Computed values

Task: estimate the SCAN result for HfZr2NbSe8 [R3m] (at 4 GPa).
Answer: computed band gap E_g 0.00 eV

Task: estimate the rSCAN result for ZrTiTaN3 [P3m1].
Answer: DOS near E_F (about ±0.2 eV) 0.392 states/eV per atom

Task: estimate the PET-OMat-S (machine-learned potential) result for rhenium ditelluride [Pa-3] (remark: doubtful: it includes the strain energy of another functional's geometry).
Answer: energy relative to the 2H phase 84.75 meV per atom

Q: What does DFT-HSE06 give for SiGe [P-6m2]?
A: The computed E_g^dir is 1.143 eV.

Task: estimate the DFT-PBE result for ZrZnP [P-62m] (-1.2% uniaxial deformation along [0001]).
Answer: unit cell dimension a 6.770 Å, unit-cell edge length c 3.658 Å, crystallographic density D_x 6.435 g cm⁻³, mean nearest-neighbour (NN) spacing 2.560 Å, shortest bond length from Zn to its first coordination sphere 2.531 Å and longest Zn bond length in the first coordination shell 2.551 Å

Task: estimate the PET-OMat-S (machine-learned potential) result for ScPtCu4 [F-43m] (remark: without LO-TO splitting).
Answer: ω_max(Γ) 333 1/cm

Q: What does PBE+D3(BJ) give for CdHgBr4 [C2/m]?
A: The electron effective mass is 0.29 m0.

Q: What does PET-OMat-S (machine-learned potential) give for Ga3Al5N3As5 [Cm] (+1.5% isotropic strain within the (100) plane)?
A: The strain-induced change in total energy is 3.603 meV per atom and the direction-averaged in-plane stress σ_ip (positive for tension) is 1.972 GPa.

Task: estimate the PBEsol+U result for SrEuMg4Sb4 [P2/m].
Answer: computed band gap E_g 0.57 eV

Q: What does MACE-MPA-0+D3(BJ) (machine-learned potential) give for CaTaNbO6 [F-43m] (remark: without LO-TO splitting)?
A: The ω_max(Γ) is 963 1/cm.

Q: What does DFT-r2SCAN give for InAlSe3 [Cm]?
A: The first-shell ⟨d⟩ at the Se site is 2.539 Å.

Task: estimate the PET-OMAD-S (machine-learned potential) result for PtCu5 [Cmmm].
Answer: cell volume per atom 12.0 Å³ per atom

Task: estimate the r2SCAN+rVV10 result for TiSnS4 [P-3m1] (+1.6% biaxial strain in the (0001) plane).
Answer: strain-induced change in total energy 5.467 meV per atom and direction-averaged in-plane stress σ_ip (positive for tension) 2.602 GPa

Task: estimate the DFT-PBEsol result for Mn3Ge [Pm-3n] (+1% uniaxial deformation along [001]).
Answer: computed band gap E_g 0.00 eV
Measurements on unstrained Mn3Ge (phase not stated) find a band gap of 0 eV (a metal, no gap).

Task: estimate the DFT-PBEsol result for MgHg3Zn2S6 [P3m1] (-2.25% uniaxial deformation along [0001]).
Answer: strain-induced change in total energy 2.915 meV per atom and uniaxial tensile stress (negative in compression) -1.742 GPa

Task: estimate the GW (G0W0@PBE) result for CsSrCl3 [Cm].
Answer: computed band gap E_g 7.59 eV

Task: estimate the GFN1-xTB (tight binding) result for zinc-blende beryllium selenide (-1% uniaxial deformation along [110]).
Answer: strain-induced change in total energy 0.920 meV per atom and uniaxial tensile stress (negative in compression) -1.761 GPa

Q: What does DFT (LDA) give for ordered MoS1.5Se0.5 [P3m1] (+0.5% uniaxial deformation along [11-20])?
A: The strain-induced change in total energy is 0.298 meV per atom and the uniaxial tensile stress (negative in compression) is 1.077 GPa.

Q: What does PBE+D3(BJ) give for AlBN2 [P-6m2]?
A: The unit cell dimension a is 2.871 Å, the crystallographic density D_x is 2.237 g cm⁻³ and the mean nearest-neighbour (NN) spacing is 1.657 Å.

Q: What does DFT-PBEsol give for an isolated sheet of gallium(II) selenide (in-plane ε_xx = ε_yy = +0.8%)?
A: The CBM depth below vacuum is 3.93 eV.

Task: estimate the PET-OMat-S (machine-learned potential) result for MgAl2SiO6 [P-6m2] (pressurized to 3 GPa).
Answer: cell volume per atom 9.7 Å³ per atom

Q: What does PBEsol+D3(BJ) give for Li2AgSn [F-43m]?
A: The formation enthalpy is -0.46 eV/atom.

Q: What does PET-OMAD-S (machine-learned potential) give for Ga4BAs5 [R3m]?
A: The lowest optical phonon frequency at Γ (imaginary shown as negative) is 44.10 1/cm.

Task: estimate the DFT (LDA) result for L12-ordered Fe3Au.
Answer: cell volume per atom 12.2 Å³ per atom

Q: What does DFT-PBEsol give for TiTaRu2Si4 [P2/m] (remark: doubtful: it includes the strain energy of another functional's geometry)?
A: The formation enthalpy is -0.57 eV/atom.

Task: estimate the DFT (LDA) result for ordered Zr0.5Hf0.5WSi2 [Pmm2] (pressurized to 4 GPa).
Answer: DOS near E_F (about ±0.2 eV) 0.333 states/eV per atom

Q: What does DFT-PBE give for InAlO3 [Cm] (+0.8% isotropic strain within the (010) plane)?
A: The computed E_g^dir is 2.068 eV.

Q: What does DFT-PBEsol give for CuInW2O8 [P2] (-2% uniaxial strain along [001]) (remark: doubtful)?
A: The electron effective mass is 1.84 m0.

Task: estimate the DFT-PBEsol result for YScAlN3 [P3m1].
Answer: cell volume per atom 11.2 Å³ per atom

Task: estimate the MACE-MPA-0 (machine-learned potential) result for HfWC2 [R-3m] (+1% uniaxial strain along [1-100]).
Answer: cell volume per atom 11.3 Å³ per atom

Q: What does PET-MAD-S 1.6 (machine-learned potential) give for TiVCN [R3m]?
A: The cell volume per atom is 9.3 Å³ per atom.

Task: estimate the SevenNet-l3i5 (machine-learned potential) result for SrCaRu2O6 [I-42m] (+1% biaxial strain in the (001) plane).
Answer: strain-induced change in total energy 1.543 meV per atom and direction-averaged in-plane stress σ_ip (positive for tension) 2.051 GPa